[hybrid DFT (HSE06)] calcium ruthenium lead oxide CaRuPb₂O₆ (R3̄, No. 148): ΔHf = -1.34 eV per atom
[HSE12s] zinc selenide ZnSe, under uniaxial strain of +0.5% in the [110] direction: computed bandgap = 2.60 eV; vs measured: ZnSe (F-43m): band gap = 2.7 eV (p-type)
[HSE12s] Co2AlSi2 (P-3m1), -0.75% biaxial strain in the (10-10) plane: minimum optical phonon frequency ω_min at the Γ point (imaginary modes negative) = 236.4 cm⁻¹
[HISS] zirconium chloride ZrCl₄ (I4̄2m, No. 121): computed Eg (direct) = 6.616 eV
[PET-MAD-S 1.6 (machine-learned potential)] RaSrMgMoO₆ (F4̄3m, No. 216): cell volume per atom = 13.0 Å³/atom
[LAK] D019 WIr₃ (P6₃/mmc, No. 194): mean density of states in a window of roughly ±0.4 eV centred on EF = 0.517 states/eV per atom
[optB86b-vdW] intermetallic MgCuAl (Imma, No. 74): mean density of states in a window of roughly ±0.4 eV centred on EF = 0.274 states/eV per atom
[DFT (PBEsol)] cesium potassium cadmium arsenide CsKCd₂As₂ (P3̄m1, No. 164) (remark: without LO-TO splitting): highest optical phonon frequency at Γ = 190 cm⁻¹